Simulation summary

Task: estimate the r2SCAN+rVV10 result for GaInAg₂Se₄ (I4̄, #82).
Answer: volume 26 Å³/atom

Q: What does r2SCAN give for Al₃Ag (P1̄, #2)?
A: The volume is 16 Å³/atom.